Computed values

Cd2 Se1 Te1 in I-42d was studied in r2SCAN+rVV10 shifted to the HSE06 gap, where its zero-frequency electronic refractive index equals 2.60, its electronic dielectric constant equals 6.77, its refractive index at 589 nm equals 2.85, its birefringence in the long-wavelength limit equals 0.003, its Δn at 589 nm equals 0.014 and its photon energy at which the direct absorption coefficient reaches 1 μm⁻¹ equals 1.53 eV.
Within r²SCAN, EuPtSn in Pnma is found to have a Eu 5d partial density of states at the Fermi level per eV per Eu atom of 0.37, a Eu 4f partial density of states at the Fermi level per eV per Eu atom of 0.85, a Pt 5d partial density of states at the Fermi level per eV per Pt atom of 0.20, a Sn 5s partial density of states at the Fermi level per eV per Sn atom of 0.034 and a Sn 5p partial density of states at the Fermi level per eV per Sn atom of 0.49.
Within r2SCAN+rVV10, Fe1 K1 Se3 U1 in Cmcm is found to have an occupied U 5f band center relative to the Fermi level of -0.98 eV, a per-atom electron population of the occupied Se(4p) states of 4.6 and an occupied Se 4p band center relative to the Fermi level of -3.44 eV.
La4O3N2 in C2/m was studied in HSE, where its calculated minimum direct band gap equals 2.73 eV and its calculated energy gap including spin-orbit interaction equals 2.60 eV.
Within r²SCAN, B4 Ir1 La2 Rh4 in Fmmm (remark: metallic, and in good metals electrons carry most of the heat) is found to have a B/G of 2.07, a P-wave velocity V_P of 5.74 km/s, a v_t of 3.11 km/s, a mean sound velocity v_m of 3.47 km/s, a Debye temperature θ_D of 426 K and a minimum lattice thermal conductivity κ_min of 1.1 W/(m·K).
Within r2SCAN+rVV10, Al1 S4 Th1 Tl1 in P21/m is found to have an electric field gradient V_zz at Th of 32.6 ×10²¹ V/m², an electric field gradient asymmetry η at the thorium nucleus of 0.65, an absolute value of eQV_zz/h at the thorium nucleus of 2454 MHz and a max. NQR freq. (Th) of 688 MHz.
Within r²SCAN, Bi1 O12 P4 Rb1 in C2/c is found to have a per-atom electron population of the occupied P(3p) states of 1.1, an occupied P 3p band center relative to the valence band maximum of -5.89 eV, a per-atom electron population of the occupied O(2p) states of 5.0 and an occupied O 2p band center relative to the valence band maximum of -3.01 eV.
Within HSE, Cl6 In1 K1 Pb1 in P-31c is found to have a calculated minimum direct band gap of 4.87 eV, a calculated energy gap including spin-orbit interaction of 4.65 eV and a calculated lowest direct bandgap including spin-orbit interaction of 4.71 eV.